{"compound": "monoclinic Zn6Ga5", "space_group": "C2/m", "method": "DFT-r2SCAN", "Fermi-level density of states [per eV per atom]": 0.28}